BaCu2O2 (space group I41/amd), +6.75% shear, axes [001] and [100] by DFT-PBEsol (remark: doubtful) -> low-frequency dielectric constant 16.3